[DFT-r2SCAN] Ga transport along the Σ9 (221) symmetric [11̄0]-tilt grain boundary in face-centered cubic Al (remark: this method missed its lab check): Em of the Ga–vacancy complex on Al sites, ∥ [11̄0] = 0.40 eV, Em of the Ga–vacancy complex on Al sites, ∥ [114̄] = 0.48 eV, energy barrier for Ga interstitial or interstitialcy migration along [11̄0] = 0.45 eV, energy barrier for Ga interstitial or interstitialcy migration along [114̄] = 0.78 eV